| crystal | symmetry | case | method | remark | result |
|---|---|---|---|---|---|
| Si7C | P-4m2, tetragonal | neutral carbon monovacancy (VC), periodic cell with 32 atoms | GFN1-xTB (tight binding) | - | electronic density of states near the Fermi level (within about 0.4 eV) 0.147 states/eV per atom |
| Na4SiGeS5O | Cm | - | PBE | - | hole effective mass (harmonic mean over directions) 1.308 m₀; mixing energy relative to Na4SiGeO6 and Na4SiGeS6 in the Cm structure -8.736 meV/atom |
| BaPbTi2O6 | I4mm | - | PET-OMat-S+D3(BJ) (machine-learned potential) | - | mean atomic volume 13.0 Å³/atom |
| rock-salt LaSb | Fm-3m | neutral La vacancy, 32-atom cell | r2SCAN | - | average outward displacement of the defect's nearest neighbors 0.046 Å; maximum host-atom displacement 0.046 Å |
| Hf3SSe4Te | P3m1, trigonal | neutral selenium monovacancy (VSe) (site 2 of 4), periodic cell with 36 atoms | PBE+D3(BJ) | - | electronic density of states near the Fermi level (within about 0.4 eV) 0.290 states/eV per atom |
| K2NaCl3 | I4/mmm, tetragonal | (110) facet, 9.3-Å-thick slab | PBE | - | mean nearest-neighbor separation 2.924 Å; slab thickness between the outermost nuclei 6.389 Å; min. internuclear distance 2.759 Å |
| TaVC | P-3m1, trigonal | zirconium-for-vanadium substitution (Zr(V)), 1-in-8 replacement | PBEsol | - | electronic density of states near the Fermi level (within about 0.4 eV) 0.514 states/eV per atom |
| EuCd2As2 | P-3m1 | (0001) surface, 21.3 Å film | r2SCAN | doubtful: it includes the strain energy of another functional's geometry | γ_surf 0.52 J m-2 |
| HfVPd2Ni4Ge4 | I4mm | - | PBEsol | - | E_form -0.42 eV/atom |
| MnP-type NiSi | Pnma, orthorhombic | - | PBEsol | - | electronic density of states near the Fermi level (within about 0.2 eV) 0.284 states/eV per atom |
| L12 Ni3Fe | - | (111) facet, 10.2-Å-thick slab | LDA | - | electron work function 5.38 eV |
| Sc4AlN5 | R-3m | Cd substituting for Al, 1 in 4 | PBEsol | - | substitution energy 5.14 eV |